C7H7NO5S [P-1] by HSE06 => theoretical minimum direct band gap 3.76 eV, bandgap calculated with spin–orbit coupling (SOC) 3.76 eV
V6O7F5 [C2, monoclinic] by HSE06 => theoretical minimum direct band gap 0.94 eV
NaFe3(SO4)2(OH)6 [C2] by HSE06 => theoretical minimum direct band gap 3.68 eV
caesium hexachloroantimonate [C2/c, monoclinic] by HSE06 => theoretical minimum direct band gap 3.42 eV, bandgap calculated with spin–orbit coupling (SOC) 3.42 eV, theoretical SOC-corrected minimum direct gap 3.42 eV